Computed values

| Formula | Symmetry | System | Method | Remark | Result |
|---|---|---|---|---|---|
| interstitial H near the interface of SiO2 on the polar faces of 4H-SiC | - | 3.1 Å into the amorphous SiO2 from interface 2, the C face, (000-1), of 4H-SiC against SiO2, bonded to 1 O at charge +1, bonded to 1 O at charge -1 | HSE06 hybrid DFT | one site in one model; its rebonding leaves an atom further out short of a bond; the H stays a proton, with its electrons on the stack's own atoms; this method missed its lab check | ε(0/-1) − E_VBM, a-SiO2 4.16 eV; (0/-1) charge transition level below the CBM of amorphous SiO2 3.31 eV |
| a-Y2Si2O7 | - | reaction Si-O + HF → Si-F + H-O of one molecule with one Si-O bond, at one Si–O bond, 1.64 Å long, picked to give a low transition state, the attacked Si bound to 4 O and the leaving O bound to 1 Si and 2 Y at 106° and 147° to the bond, once reacted | r²SCAN+rVV10 | a learned potential made the glass; other bonds change too; the molecule splits at another bond first | Si(attacked)–O(leaving) distance 2.81 angstrom; Si(attacked)–F(molecule) distance 1.64 angstrom; distance d(F–H) between the molecule's F and the H being transferred 3.37 angstrom; interatomic distance between the departing O and the migrating H 0.98 angstrom |
| cubic Al3Sc | No. 221 | random distribution of Sb on the Al sublattice, 12.0 defects per 100 lattice sites, i.e. 16% of the Al sublattice | GGA-PBEsol | - | theoretical density 3.93 g/cm^3; (V − V_perfect)/V_perfect at equal number of lattice sites (uncertainty ≥ 0.5 pp) 7.0 % |
| the reaction Rh(EtCp)(cod)* → Rh(cyclo[C(CHCH3)CHCHCHCH])(cod)* + H* on Rh(111) precovered with 5.7 CO per nm² | - | 1.57 nm² cell, cod: 1,5-cyclooctadiene | optB88-vdW//rev-vdW-DF2 | the same calculation in rev-vdW-DF2 missed its lab check on clean surfaces' barriers; any barrier to entering the layer is left out | Ea,app (from the gas-phase reactant) -2.28 eV |
| clean Si(111) 2×2 surface with Si adatoms | - | reaction InCl3(g) → InCl2* + Cl* (dissociative adsorption; InCl2 goes to the Si rest atom and Cl to the Si adatom) at an adatom and the nearest rest atom (bare Si and bare Si), 1.54 nm² supercell | rev-vdW-DF2//r²SCAN+rVV10 | not checked against measurements | energy of reaction, from isolated reactants to product -2.55 eV |
| SiH3N(CH3)2* on Si-terminated C54-TiSi2(111) with 4.4 preadsorbed CH3CH(CH3)O* per nm² | - | supercell area of 1.36 nm² | r²SCAN+rVV10//rev-vdW-DF2 | the same calculation in rev-vdW-DF2 missed its lab check on clean surfaces; the surface itself rearranges; the layer rearranges into a lower form than its reference; an adsorbed state may be short-lived; it may split as it lands; the search may have missed a lower arrangement of the layer | surface binding energy of the adsorbate, Eb (negative if bound) -0.33 eV |
| hydroxylated α-Al2O3(0001), with 15.3 bridging OH per nm² | - | C atom (in a molecule with no bond to the surface; bonded to 2 H and 2 C; one of 2 alike) of intact adsorbed BuPO3H2, coverage 0.73 per nm² | r²SCAN ΔSCF on r²SCAN+rVV10 geometries | its lab check passed, but had no case like this | binding energy Eb of the carbon 1s level with respect to the vacuum level of the surface without adsorbates (calibrated to one measured line) 289.78 eV |
| amorphous In-Ga-Zn oxide (In:Ga:Zn = 3:1:2) | - | In atom (bonded to 5 O; to 6 O without the defect; 2.12 Å from the defect) at an O vacancy (charge 0; the missing O was bonded to 4 In; nearest metals In at 2.0 Å, In at 2.1 Å, In at 2.2 Å, In at 2.6 Å and Ga at 3.5 Å) | r2SCAN meta-GGA | such values missed their lab check, which had only other elements; a learned potential made the glass; includes a lasting rearrangement of the glass | C_Q(¹¹⁵In) 219 MHz; EFG asymmetry parameter η 0.63 |